- layered hexagonal (held flat) AlN with Sc on 25% of the cation sites, with the dopants filling whole columns along c, stress-free, Al36Sc12N48 cell: r²SCAN+rVV10 effective coordination number of Al 4.5, mean bond length of Al 1.964 Å, effective coordination number of Sc 4.9, mean bond length of Sc 2.098 Å, effective coordination number of N 4.5, mean bond length of N 1.994 Å
- antipolar orthorhombic (Pbca) Hf0.5Zr0.5O2 with Al on 6.25% of the cation sites and compensating vacancies on 1.56% of the O sites, clamped to the polar phase's (111) plane at -2% biaxial strain, in its own lowest orientation, one quasi-random Hf15Zr15Al2O63 cell: r²SCAN+rVV10 effective coordination number of Al 5.5, mean bond length of Al 1.949 Å, effective coordination number of Hf 6.8, mean bond length of Hf 2.118 Å, effective coordination number of Zr 6.7, mean bond length of Zr 2.127 Å
- B1-phase Al0.67Sc0.33N with La occupying 8.33% of cation sites, stress-free, one quasi-random Al28Sc16La4N48 cell: r²SCAN+rVV10 effective coordination number of Al 4.9, mean bond length of Al 2.022 Å, effective coordination number of Sc 5.3, mean bond length of Sc 2.184 Å, effective coordination number of La 5.5, mean bond length of La 2.421 Å
- gallium-doped Al0.67Sc0.33N, hexagonal BN-like polymorph with planarity enforced, 33.3% cation-site doping, stress-free, one quasi-random Sc16Al16Ga16N48 cell: r²SCAN+rVV10 effective coordination number of Al 4.4, mean bond length of Al 1.970 Å, effective coordination number of Ga 4.3, mean bond length of Ga 2.010 Å, effective coordination number of Sc 4.8, mean bond length of Sc 2.119 Å
- cubic zinc-blende Ga0.75Sc0.25N with 50% of the cations substituted by Al, stress-free, one quasi-random Al24Sc12Ga12N48 cell: r²SCAN+rVV10 effective coordination number of Al 4.0, mean bond length of Al 1.905 Å, effective coordination number of Sc 4.0, mean bond length of Sc 2.067 Å, effective coordination number of Ga 4.0, mean bond length of Ga 1.961 Å
- wz-Al0.67Sc0.33N with a cation-site Lu concentration of 2.08%, stress-free, one quasi-random Al31Sc16LuN48 cell: r²SCAN+rVV10 effective coordination number of Al 4.0, mean bond length of Al 1.909 Å, effective coordination number of Sc 4.0, mean bond length of Sc 2.075 Å, effective coordination number of Lu 4.0, mean bond length of Lu 2.137 Å
- layered hexagonal (held flat) AlN with Zn on 12.5% of the cation sites and Mo on 4.17% of the cation sites, stress-free, one quasi-random Al40Zn6Mo2N48 cell: r²SCAN+rVV10 effective coordination number of Al 4.4, mean bond length of Al 1.939 Å, effective coordination number of Zn 4.5, mean bond length of Zn 2.057 Å, effective coordination number of Mo 4.2, mean bond length of Mo 1.915 Å
- wurtzite AlN with Ca on 8.33% of the cation sites and Ti on 8.33% of the cation sites, (0001) film at 0% biaxial strain, one quasi-random Al40Ca4Ti4N48 cell: r²SCAN+rVV10 effective coordination number of Al 3.9, mean bond length of Al 1.896 Å, effective coordination number of Ca 4.0, mean bond length of Ca 2.240 Å, effective coordination number of Ti 4.0, mean bond length of Ti 1.937 Å
- antipolar orthorhombic (Pbca) ZrO2 with Al on 12.5% of the cation sites and F on 6.25% of the anion sites, stress-free, one quasi-random Zr28Al4O60F4 cell: r²SCAN+rVV10 effective coordination number of Al 4.9, mean bond length of Al 1.895 Å, effective coordination number of Zr 6.7, mean bond length of Zr 2.140 Å, effective coordination number of O 3.3, mean bond length of O 2.103 Å
- tetragonal (P42/nmc) Hf0.5Zr0.5O2:Al with Al at a cation-site fraction of 12.5% and compensating V_O at an O-site fraction of 3.12%, clamped to the polar phase's (111) plane at -2% biaxial strain, in its own lowest orientation, one quasi-random Hf14Zr14Al4O62 cell: r²SCAN+rVV10 (remark: the tetragonal cell is distorted, and is tetragonal only on average) effective coordination number of Al 4.2, mean bond length of Al 1.812 Å, effective coordination number of Hf 6.5, mean bond length of Hf 2.120 Å, effective coordination number of Zr 6.8, mean bond length of Zr 2.143 Å
- antipolar orthorhombic (Pbca) ZrO2 with Al on 6.25% of the cation sites, Ga on 6.25% of the cation sites and compensating vacancies on 3.12% of the O sites, stress-free, one quasi-random Zr28Al2Ga2O62 cell: r²SCAN+rVV10 effective coordination number of Al 5.3, mean bond length of Al 1.931 Å, effective coordination number of Zr 6.6, mean bond length of Zr 2.140 Å, effective coordination number of Ga 4.8, mean bond length of Ga 1.952 Å
- Ca-Zr co-doped wurtzite AlN with 16.7% Ca and 16.7% Zr on the cation sites, (0001) film at 0% biaxial strain, one quasi-random Al32Ca8Zr8N48 cell: r²SCAN+rVV10 effective coordination number of Al 3.9, mean bond length of Al 1.911 Å, effective coordination number of Ca 4.0, mean bond length of Ca 2.281 Å, effective coordination number of Zr 4.0, mean bond length of Zr 2.067 Å
- layered hexagonal (held flat) AlN with Zr on 12.5% of the cation sites and compensating vacancies on 4.17% of the cation sites, stress-free, one quasi-random Al40Zr6N48 cell: r²SCAN+rVV10 effective coordination number of Al 4.5, mean bond length of Al 1.949 Å, effective coordination number of Zr 4.7, mean bond length of Zr 2.089 Å, effective coordination number of N 4.3, mean bond length of N 1.964 Å
- zinc blende AlN co-doped with 12.5% Mg and 12.5% Hf on the cation sites, stress-free, one quasi-random Al36Mg6Hf6N48 cell: r²SCAN+rVV10 effective coordination number of Al 4.0, mean bond length of Al 1.902 Å, effective coordination number of Hf 4.0, mean bond length of Hf 2.031 Å, effective coordination number of Mg 4.0, mean bond length of Mg 2.056 Å
- rock salt Al0.75Sc0.25N with Gd on 8.33% of the cation sites, stress-free, one quasi-random Al32Sc12Gd4N48 cell: r²SCAN+rVV10 effective coordination number of Al 5.6, mean bond length of Al 2.072 Å, effective coordination number of Sc 5.8, mean bond length of Sc 2.177 Å, effective coordination number of Gd 5.9, mean bond length of Gd 2.292 Å
- Hf/C co-substituted wurtzite Al0.75Sc0.25N (4.17% of cation sites Hf, 4.17% of anion sites C), stress-free, one quasi-random Al34Sc12Hf2C2N46 cell: r²SCAN+rVV10 effective coordination number of Al 4.0, mean bond length of Al 1.909 Å, effective coordination number of Sc 4.0, mean bond length of Sc 2.082 Å, effective coordination number of Hf 4.0, mean bond length of Hf 2.062 Å